Simulation summary

With WC, we obtain for V7Ni [Im-3m] a cell volume per atom of 12.7 Å³/atom.

Calculations on Mn4C3O [R-3m] with GGA-PBEsol yield a magnetic moment of 1.00 μ_B/atom.

Calculations on ScN [P4_2/mnm] with HSEsol yield a calculated bandgap energy of 3.11 eV. When ScN (Fm-3m) is measured, the band gap is 0.9 eV.

Calculations on Rb4Te3Se [Pm] with Hartree-Fock yield a calculated minimum direct energy gap of 7.402 eV.

With rMS-RPBEl, we obtain for Sr4Al5Si [Amm2] a D(E) averaged from about 0.2 eV below to about 0.2 eV above EF of 0.440 states/eV per atom.

Calculations on RhSn2 [Cmce] (+2% [100] uniaxial strain, lateral dimensions fixed) with r²SCAN yield an average nearest-neighbor distance of 2.778 Å, a min. Rh–1NN distance of 2.775 Å and a longest Rh bond length in the first coordination shell of 2.956 Å.

Calculations on Ni2N [Pbcn] (in the Mn2N lattice) with PBEsol+DMFT yield a largest long-lived d-shell local moment in the paramagnetic state of 0.144 Bohr magnetons, a maximum equal-time d-shell moment of 1.115 Bohr magnetons and an effective mass enhancement of 1.480.

Calculations on Hf4B2GeZn [P-6m2] with r²SCAN yield a ΔEf of -0.46 eV atom⁻¹.